DFT results

* Ta₃Ru₄Zn (R3̄m), fixed V₃Ru₄Zn cell: HSE06 hybrid DFT DOS near EF (about ±0.2 eV) 0.184 states/eV per atom
* NiAs-type MgTe, ε_[11̄00] = -1%, uniaxial: DFT-LDA CBM effective mass 0.26 m₀
* PtSn2Nb2S10 (P-3m1): rev-vdW-DF2 E_form -0.74 eV per atom
* RuTi2O6 (P312), +1.5% biaxial strain in the (0001) plane: TPSS DOS near EF (about ±0.2 eV) 0.329 states/eV per atom, near-EF spin polarization -91.04 %, maximum atom-resolved spin moment 1.302 μ_B
* BaHfSb₂O₈ (P3̄m1): GGA-PBEsol minimum optical phonon frequency ω_min at the Γ point (imaginary modes negative) -72.19 cm⁻¹, strong-absorption edge at α = 10 × 10⁴ cm⁻¹ 3.454 eV, optical reflectance for 589 nm light 12.21 %, refractive index at a wavelength of 589 nm 2.074, Im(ñ) at 589 nm 0.000, refractive index at a wavelength of 193 nm 2.264
* Ni₃CuSn₃ (Cm): r2SCAN meta-GGA average volume per atom 16.3 Å^3/atom
* BaPbTeO6 (P312): r2SCAN meta-GGA single-crystal elastic constant C33 92.27 GPa, single-crystal elastic constant C44 32.59 GPa, Poisson's ratio (Hill) 0.320, longitudinal acoustic velocity (polycrystalline average) 4.567 km s⁻¹, shear sound speed (polycrystalline) 2.349 km s⁻¹, θD from the mean sound velocity 306.8 K
* Zn₆S₅Te (R3): r2SCAN meta-GGA cell parameter a 6.735 angstrom, lattice constant c 19.16 angstrom, ρ 4.502 g/cm³, mean nearest-neighbor separation 2.360 angstrom
* BaNb5O8 (P4/m), +1.5% biaxial strain in the (001) plane: HSE06 hybrid DFT DOS near EF (about ±0.4 eV) 0.131 states/eV per atom, strain energy 7.189 meV/atom, average in-plane stress (tensile positive) 5.679 GPa
* C₂Cl₂FNS (P2₁2₁2₁), (001) biaxial strain, ε = +3.6%: HSE06+D3 calculated direct gap Eg,dir 5.253 eV, strain energy 0.563 meV/atom, average in-plane stress (tensile positive) 0.262 GPa
* ordered Al₂CS₀.₅Se₀.₅ (I4̄): r2SCAN meta-GGA cell parameter a 5.094 angstrom, lattice constant c 9.738 angstrom, ρ 3.194 g/cm³, mean nearest-neighbor separation 2.079 angstrom
* MgZrPd₂ (Cmmm): GGA-PBEsol calculated energy gap 0.00 eV
* NiSbO₄ (I4₁md): GGA-PBEsol total magnetic moment per atom 0.16 μ_B/atom
* ordered CdS₀.₂₅Se₀.₅Te₀.₂₅ (P4̄m2), ε_[001] = +0.5%, uniaxial: PET-OMAD-S+D3(BJ) (machine-learned potential) strain energy 0.043 meV/atom, uniaxial stress (tension positive) 0.105 GPa
* Sr2Mg2ZnHg3Si4 (Cm), Cm order with 50% unlike pairs: r2SCAN meta-GGA relative energy taking the Cm atomic ordering with 39% unlike-species pairs as zero 1.679 meV/atom
* IrPd₃ (Pm3̄m), fixed IrRh₃ cell: GGA-PBEsol GH 116.7 GPa, VRH-averaged elastic modulus E 312.2 GPa, single-crystal elastic constant C11 415.1 GPa, single-crystal elastic constant C12 271.2 GPa, single-crystal elastic constant C44 161.5 GPa, Poisson's ratio (Hill) 0.337